First-principles data

crystal  space group  system  method  result
Sn₃PtRh₂La₃ (10-10)  P-62m  12.9 Å film  r2SCAN  DOS within ~0.2 eV of EF 0.522 states/eV per atom
CoZrGe  P4/nmm  -  WC  DOS within ~0.2 eV of EF 0.902 states/eV per atom
Ni₃Ru₅ (11-20)  P3m1  4.0 Å film  r2SCAN  DOS within ~0.2 eV of EF 1.100 states/eV per atom; spin polarisation of the electronic states near the Fermi level -18.39 %; largest local magnetic moment (spin contribution) 0.914 Bohr magnetons
Ni₂YbP₂  I4/mmm  -  r2SCAN+rVV10  DOS within ~0.2 eV of EF 0.779 states/eV per atom
LaCoC2  Amm2  (010) surface, 11.3 Å film  LDA  DOS within ~0.2 eV of EF 0.327 states/eV per atom
Mo₂TaSi₆ (100)  C2/m  5.9 Å film  PBEsol  DOS within ~0.2 eV of EF 0.407 states/eV per atom
FePt2Au  P4/mmm  (110) surface, 5.9 Å film  LDA  DOS within ~0.2 eV of EF 0.932 states/eV per atom; spin polarisation of the electronic states near the Fermi level -34.93 %; largest local magnetic moment (spin contribution) 3.079 Bohr magnetons
Ga₄CuPt₂Ba  R-3m  -  rev-vdW-DF2  DOS within ~0.2 eV of EF 0.434 states/eV per atom
tungsten diboride (WB₂)  R-3m  -  HISS+SOC  DOS within ~0.2 eV of EF 0.066 states/eV per atom
Ni₂Nb (001)  I4/mmm  15.6 Å film  HSE06  DOS within ~0.2 eV of EF 0.369 states/eV per atom
ZrCaP (001)  P4/nmm  7.7 Å film  r2SCAN  DOS within ~0.2 eV of EF 0.252 states/eV per atom
CuIrCa₄ (001)  C2/c  10.6 Å film  r2SCAN+D3(BJ)-ATM+SOC  DOS within ~0.2 eV of EF 0.632 states/eV per atom